## ZnPdMg4 (I422)
r²SCAN results
Pd 4d projected DOS at the Fermi level (states/eV per Pd atom): 0.12
Zn 3d projected DOS at the Fermi level (states/eV per Zn atom): 0.005

## InMg6Ba2 (C2/m)
r²SCAN results
Ba 5d projected DOS at the Fermi level (states/eV per Ba atom): 0.85
In 5s projected DOS at the Fermi level (states/eV per In atom): 0.042
In 5p projected DOS at the Fermi level (states/eV per In atom): 0.61

## TiMnPt2 (P4/mmm)
r²SCAN results
Ti 3d projected DOS at the Fermi level (states/eV per Ti atom): 1.52
Mn 3d projected DOS at the Fermi level (states/eV per Mn atom): 0.74
Pt 5d projected DOS at the Fermi level (states/eV per Pt atom): 0.19

## Y5In2Si2 (Cmce)
r²SCAN results
Y 4d projected DOS at the Fermi level (states/eV per Y atom): 1.00
In 5s projected DOS at the Fermi level (states/eV per In atom): 0.044
In 5p projected DOS at the Fermi level (states/eV per In atom): 0.74
Si 3p projected DOS at the Fermi level (states/eV per Si atom): 0.18